Calculated properties

Sr5Zn2Ga [I4/mcm]
functional: r2SCAN
volume: 35.5 Å^3/atom

Mg2NiPd [Fm-3m]
functional: r2SCAN
volume: 14.8 Å^3/atom

monoclinic Cs3Pb2CuF9 [No. 12]
functional: r2SCAN
volume: 19.4 Å^3/atom

rhombohedral LaCu4P2 [No. 166]
functional: r2SCAN
volume: 15.3 Å^3/atom

monoclinic NaZn3(H2AsO4)(AsO4)2 [No. 15]
functional: r2SCAN
volume: 11.0 Å^3/atom

Sr3Co2O6 [C2/m]
functional: r2SCAN+U
volume: 13.6 Å^3/atom

monoclinic Y6Mg3Zn [No. 11]
functional: r2SCAN
volume: 27.8 Å^3/atom

Rb2AgCaCl5 [Cmc21]
functional: r2SCAN+rVV10
volume: 28.0 Å^3/atom

tetragonal DyNi2Si2 [No. 139]
functional: r2SCAN
volume: 14.7 Å^3/atom

CaPd4Pt2 [I4/mmm]
functional: r2SCAN
volume: 16.9 Å^3/atom

monoclinic Pd3Au7 [No. 12]
functional: r2SCAN
volume: 16.7 Å^3/atom

monoclinic La4MgIn [No. 12]
functional: r2SCAN
volume: 32.9 Å^3/atom

triclinic C15H13N3O2S [No. 2]
functional: r2SCAN+rVV10
volume: 9.8 Å^3/atom

rhombohedral La3YSc3Se8 [No. 166]
functional: r2SCAN+rVV10
volume: 25.2 Å^3/atom

C10H7ClN2 [P21/c]
functional: r2SCAN+rVV10
volume: 10.8 Å^3/atom

Y3GaSn2 [Pnma]
functional: r2SCAN
volume: 26.5 Å^3/atom

monoclinic HfTa2Te6 [No. 12]
functional: r2SCAN+rVV10
volume: 28.2 Å^3/atom

orthorhombic ScZrNiRu [No. 47]
functional: r2SCAN
volume: 16.4 Å^3/atom

Hg2ZnO2(SeO4) [P-1]
functional: r2SCAN
volume: 14.2 Å^3/atom

monoclinic C2H8CaO6P2 [No. 15]
functional: r2SCAN+rVV10
volume: 10.0 Å^3/atom

monoclinic Co5RhSe12 [No. 12]
functional: r2SCAN+rVV10
volume: 18.5 Å^3/atom

orthorhombic TmFe4Ge2 [No. 58]
functional: r2SCAN
volume: 14.8 Å^3/atom

tetragonal CsRbTl2Cl8 [No. 82]
functional: r2SCAN+rVV10
volume: 33.5 Å^3/atom

monoclinic RbZn(HSeO3)2Br [No. 13]
functional: r2SCAN
volume: 16.3 Å^3/atom